HSE06 run on NbYO4 in P2/c, (010) face, 10.8 Å film finished: E_vac − E_VBM = 8.12 eV
r2SCAN-L run on PtSn2S4Se2 in Cm, freestanding sheet, 2 layers (remark: doubtful) finished: E_vac − E_VBM = 6.12 eV
rMS-RPBEl run on ordered Hf0.5Ti0.5SSe in Pm, freestanding sheet, 1 layer finished: E_vac − E_VBM = 5.53 eV
HSE06+D3 run on ordered Sn0.75Ge0.25SSe in Pm, freestanding sheet, 2 layers finished: E_vac − E_VBM = 6.46 eV
HSE06 run on Fe2GeO5 in Cmcm, (010) face, 9.8 Å film finished: E_vac − E_VBM = 7.63 eV
HSE06 run on Ga2Al3P4As in Imm2, (010) surface, 3.9 Å film finished: E_vac − E_VBM = 6.23 eV
HSE03 run on NbRbAsO5Cl in P4/nmm, (100) face, 10.0 Å film finished: E_vac − E_VBM = 8.00 eV
HSEsol run on Pb4SrSe5 in Immm, (010) face, 12.2 Å film finished: E_vac − E_VBM = 4.76 eV